Computed values

Formula	Space group	Case	Method	Result
WO3	P4/nmm	+6.75% shear strain between [100] and [001]	HSE	mean distance to the closest neighbouring atom 1.815 Å; d_min(W–first shell) 1.738 Å; maximum distance from W to its first-shell neighbors 1.894 Å
HfTi5	#38	on the lattice of Ti5Ta	r²SCAN	mean distance to the closest neighbouring atom 2.853 Å; ⟨d_NN⟩ (Hf site, 12-fold coordination) 2.937 Å
Nb4Ti	#12	+1.6% uniaxial strain along [100], other dimensions held	r²SCAN	mean distance to the closest neighbouring atom 2.821 Å; d_min(Ti–first shell) 2.821 Å; maximum distance from Ti to its first-shell neighbors 3.309 Å
NbCo2Al6	Fmmm	on the lattice of NbRu2Al6	GGA-PBEsol	mean distance to the closest neighbouring atom 2.550 Å; ⟨d_NN⟩ (Co site, 14-fold coordination) 2.825 Å
Al6Te2S	C2/m	on the lattice of Sc6Te2S	GGA-PBEsol	mean distance to the closest neighbouring atom 2.652 Å; mean radius of the first coordination shell around the aluminum site 2.984 Å
Cu3Mo2Pt6W	#65	+2% biaxial strain in the (001) plane, other dimensions held	r²SCAN	mean distance to the closest neighbouring atom 2.720 Å; d_min(W–first shell) 2.753 Å; maximum distance from W to its first-shell neighbors 2.829 Å
Ir3O8Ru	#71	+3% uniaxial strain along [100], other dimensions held	r²SCAN	mean distance to the closest neighbouring atom 1.966 Å; d_min(Ru–first shell) 1.961 Å; maximum distance from Ru to its first-shell neighbors 2.018 Å
CSn	#166	on the lattice of GeC	r²SCAN	mean distance to the closest neighbouring atom 1.738 Å; ⟨d_NN⟩ (Sn site, 3-fold coordination) 2.017 Å
Cd5S3Te2	Imm2	+1.5% biaxial strain in the (010) plane, other dimensions held	HSE	mean distance to the closest neighbouring atom 2.627 Å; d_min(Cd–first shell) 2.561 Å; maximum distance from Cd to its first-shell neighbors 2.852 Å
VNbO5	P4/nmm	+1.5% uniaxial strain along [100], other dimensions held	r2SCAN+D3(BJ)	mean distance to the closest neighbouring atom 1.781 Å; d_min(V–first shell) 1.608 Å; maximum distance from V to its first-shell neighbors 1.608 Å
C3In4	#166	+4.5% uniaxial strain along [11-20], other dimensions held	r²SCAN	mean distance to the closest neighbouring atom 2.259 Å; d_min(C–first shell) 2.227 Å; maximum distance from C to its first-shell neighbors 2.527 Å
La6PSb3Se2	#12	on the lattice of La6As3PSe2	r²SCAN	mean distance to the closest neighbouring atom 3.020 Å; ⟨d_NN⟩ (Sb site, 6-fold coordination) 3.134 Å
MgS3Se2Zn4	#119	on the lattice of CdZn4S3Se2	GGA-PBEsol	mean distance to the closest neighbouring atom 2.389 Å; ⟨d_NN⟩ (Mg site, 4-fold coordination) 2.549 Å
B2BaIn2O7	#63	on the lattice of BaGa2B2O7	HSE	mean distance to the closest neighbouring atom 1.673 Å; ⟨d_NN⟩ (In site, 4-fold coordination) 2.021 Å
TiMoCN	P4/mmm	on the lattice of TiZrCN	r²SCAN	mean distance to the closest neighbouring atom 2.233 Å; ⟨d_NN⟩ (Mo site, 6-fold coordination) 2.242 Å
Cl6CoTi	#148	on the lattice of MnTiCl6	HSE	mean distance to the closest neighbouring atom 2.369 Å; ⟨d_NN⟩ (Co site, 6-fold coordination) 2.499 Å
Mn3Ta4	#139	on the lattice of Ta4Mo3	r²SCAN	mean distance to the closest neighbouring atom 2.765 Å; ⟨d_NN⟩ (Mn site, 8-fold coordination) 2.769 Å
Ir3Pt2Al5	P4/mmm	+2% biaxial strain in the (001) plane, other dimensions held	r²SCAN	mean distance to the closest neighbouring atom 2.652 Å; d_min(Pt–first shell) 2.701 Å; maximum distance from Pt to its first-shell neighbors 3.367 Å
CeCu3B	Pm-3m	on the lattice of CeRh3B	GGA-PBEsol	mean distance to the closest neighbouring atom 2.262 Å; ⟨d_NN⟩ (Cu site, 2-fold coordination) 2.089 Å
WCoPt6	Fmmm	on the lattice of WCoNi6	GGA-PBEsol	mean distance to the closest neighbouring atom 2.432 Å; ⟨d_NN⟩ (Pt site, 12-fold coordination) 2.494 Å
Ba6O8Sn	#225	+3% biaxial strain in the (001) plane, other dimensions held	HSE	mean distance to the closest neighbouring atom 2.463 Å; d_min(Sn–first shell) 2.157 Å; maximum distance from Sn to its first-shell neighbors 2.183 Å
SiTi2	#63	on the lattice of Ti2Ga	r²SCAN	mean distance to the closest neighbouring atom 2.713 Å; ⟨d_NN⟩ (Si site, 12-fold coordination) 2.843 Å
Al6HfY3Zn2	#160	on the lattice of HfSc3Zn2Al6	r²SCAN	mean distance to the closest neighbouring atom 2.749 Å; ⟨d_NN⟩ (Y site, 16-fold coordination) 3.137 Å
SnPbCd2Br4I4	P-1	+2.25% biaxial strain in the (100) plane, other dimensions held	r2SCAN+rVV10	mean distance to the closest neighbouring atom 2.922 Å; d_min(Sn–first shell) 3.008 Å; maximum distance from Sn to its first-shell neighbors 3.203 Å
Hg3SSe2	P3m1	on the lattice of Cd3SSe2	r²SCAN	mean distance to the closest neighbouring atom 2.610 Å; ⟨d_NN⟩ (Hg site, 4-fold coordination) 2.623 Å
NbO7Y3	#62	on the lattice of La3NbO7	r²SCAN	mean distance to the closest neighbouring atom 2.124 Å; mean radius of the first coordination shell around the yttrium site 2.468 Å
BPt6Ti2	#225	on the lattice of Ti2Co6B	r²SCAN	mean distance to the closest neighbouring atom 2.048 Å; mean radius of the first coordination shell around the platinum site 1.896 Å
Fe2Ni3V	#123	+2.4% biaxial strain in the (001) plane, other dimensions held	GGA-PBEsol	mean distance to the closest neighbouring atom 2.518 Å; d_min(Ni–first shell) 2.510 Å; maximum distance from Ni to its first-shell neighbors 2.567 Å
BaO12Sc2Te4	#2	-3.6% uniaxial strain along [100], other dimensions held	r²SCAN	mean distance to the closest neighbouring atom 1.925 Å; d_min(Sc–first shell) 2.062 Å; maximum distance from Sc to its first-shell neighbors 2.183 Å
MnRuV4	#123	+4.5% shear strain between [100] and [001]	r²SCAN	mean distance to the closest neighbouring atom 2.495 Å; d_min(Ru–first shell) 2.544 Å; maximum distance from Ru to its first-shell neighbors 2.605 Å
C8Cr3Hf2Ta3	#10	+4.5% uniaxial strain along [001], other dimensions held	GGA-PBEsol	mean distance to the closest neighbouring atom 2.159 Å; d_min(Ta–first shell) 2.207 Å; maximum distance from Ta to its first-shell neighbors 2.248 Å
Ag4C4N4Te3S	Pm	+4.5% biaxial strain in the (001) plane, other dimensions held	GGA-PBEsol	mean distance to the closest neighbouring atom 1.615 Å; d_min(Ag–first shell) 2.167 Å; maximum distance from Ag to its first-shell neighbors 2.182 Å